Computed values

| Crystal | Space group | System | Method | Remark | DOS near E<sub>F</sub> (about ±0.4 eV) [states/eV per atom] |
|---|---|---|---|---|---|
| intermetallic Sr<sub>2</sub>Cu<sub>4</sub>Ga<sub>3</sub>Sn | P-4m2, tetragonal | neutral missing copper atom (v<sub>Cu</sub>) (site 1 of 3), 30-atom supercell | HSE | - | 0.361 |
| ε-FeSi-type NiSi | - | - | r2SCAN+SOC | - | 0.322 |
| HfNb2Se6 | - | sheet | HSE | - | 0.396 |
| CaZnIn<sub>2</sub>N<sub>2</sub> (calcium zinc indium nitride) | Imma, orthorhombic | - | r²SCAN | doubtful | 0.108 |
| Pd<sub>3</sub>AuP<sub>8</sub> (palladium gold phosphide) | R-3, rhombohedral | neutral missing palladium atom (v<sub>Pd</sub>), 24-atom supercell | GGA-PBEsol | - | 0.328 |
| MgLa<sub>2</sub>Rh<sub>4</sub>Si<sub>3</sub> (magnesium lanthanum rhodium silicide) | P-4m2, tetragonal | neutral lanthanum self-interstitial (La<sub>i</sub>), 30-atom supercell | mTASK | - | 0.445 |
| TiRh7 | Fm-3m | Mg substituting for Ti, 1 in 4 | r2SCAN+SOC | - | 0.961 |
| Cu1 O6 Po1 Ra2 | Fm-3m, cubic | bromine-on-polonium substitution (Br<sub>Po</sub>), site fraction 1/4 | GGA-PBEsol | - | 0.362 |